Simulation summary

According to optB86b-vdW, Cd2Ge2AsP3 [C2, monoclinic] (uniaxial ε_[100] = +2%, ε_⊥ = 0) has a calculated direct band gap of 0.356 eV.

According to HSE06 hybrid DFT, Pb5Se3Te2 [R3m, rhombohedral] has a calculated direct band gap of 1.690 eV.

At the HSE06 hybrid DFT level, Hg2AgBSe4 [I-4, tetragonal] shows a calculated direct band gap of 0.657 eV and a direction-averaged hole mass m_h (harmonic mean) of 0.165 m_e.

At the DFT-LDA level, SnSi3 [P-4m2, tetragonal] (uniaxially strained by +1.5% along [100]) (remark: doubtful: the gap is so narrow that the bands may be crossed or inverted) shows a calculated direct band gap of 0.237 eV.